formula  symmetry  system  method  remark  result
monoclinic Al4Si3GeP4  Cm, monoclinic  -  r2SCAN  -  direction-averaged hole mass mh (harmonic mean) 0.286 m_0; maximum zone-centre phonon frequency ω_max of the modelled cell 488.9 cm-1; ΔH_mix relative to AlSiP (R3m) and AlGeP (R3m) 8.560 meV per atom
rhombohedral NbAg3SeTe3  R3m, rhombohedral  -  PBEsol  -  min. optical phonon freq. at Γ (imag. as negative) 39.08 cm-1; one-third of the trace of the high-frequency dielectric tensor 7.620; directionally averaged long-wavelength refractive index 2.760
tetragonal HfCo2Si2  I4/mmm, tetragonal  +2% biaxial strain in the (110) plane  LAK  -  DOS within ~0.2 eV of EF 0.396 states/eV per atom
tetragonal MgCaK2P2  P-4m2, tetragonal  -  QSGW  -  calculated Eg 2.86 eV
monoclinic YAcNa2S4  P2/m, monoclinic  -  PBEsol  doubtful  direction-averaged hole mass mh (harmonic mean) 0.681 m_0
Ga2Al2PN3  P3m1  -  PET-MAD-S 1.6 (machine-learned potential)  -  C44 71.62 GPa; Voigt-Reuss-Hill Poisson ratio ν_VRH 0.286; empirically predicted hardness HV 11.46 GPa; longitudinal sound velocity vl (polycrystalline) 7.691 km/s; vt (polycrystal) 4.210 km/s; ΘD (elastic) 595.6 K
tetragonal AlCu2Ni  P4/mmm, tetragonal  -  RPA@r²SCAN  -  enthalpy of formation -0.26 eV per atom
NiPt5Cu4Ga2  C2/m  -  PBEsol  -  DOS within ~0.4 eV of EF 0.473 states/eV per atom; Hill shear modulus 72.84 GPa; VRH-averaged elastic modulus E 196.4 GPa; maximum zone-centre phonon frequency ω_max of the modelled cell 242.3 cm-1; ΔH_mix relative to Ni3Cu2Ga (Cmmm) and Pt3Cu2Ga (Cmmm) -1.064 meV per atom; Voigt-Reuss-Hill Poisson ratio ν_VRH 0.349